Simulation summary

## Pt at the Σ5 (310)[001] symmetric tilt grain boundary in bcc Mo, one solute atom per 0.78 nm²
DFT-r2SCAN results
remark: this method missed its lab check
ΔE_seg for the most stable segregation site, bulk Mo substitutional reference (negative = attractive): -0.91 eV